crystal	space group	functional	optical birefringence	index of refraction
Mg3Ta2O8	I41/a, #88	r2SCAN, of the electrons alone, at long wavelengths	0.014	1.947
RbAgNb4P2S20	P1	HSEsol, of the electrons alone, at long wavelengths	0.527	2.262
Ga3SiCN3	Pmn21, #31	r2SCAN, of the electrons alone, at long wavelengths	0.041	2.376
LuYO2(O2)	P3m1, #156	HSE06, of the electrons alone, at long wavelengths	0.046	1.874